Simulation summary

bixbyite In2O3 [#206], substitutional Sc on the In site, charge +1, spin 1/2, on the In site with 6 O at a mean 2.19 Å, about C1 symmetry, nucleus: In with 6 O at 2.12 to 2.21 Å, 2.21 Å from the atom with the most spin by r2SCAN on HSE06 geometries → C_Q(¹¹⁵In) -92.8 MHz, Voronoi atomic spin population ρ -0.008 electrons
InGaZnO4 [#10], substitutional Sb on the Ga site, Ga and Zn ordered in rows, charge +1, spin 1/2, about Cs symmetry, nucleus: In with 6 O at 2.15 to 2.27 Å, 3.78 Å from the atom with the most spin by PBEsol on HSE06 geometries (remark: this charge is never the stable one) → C_Q(¹¹⁵In) 204 MHz, Voronoi atomic spin population ρ 0.005 electrons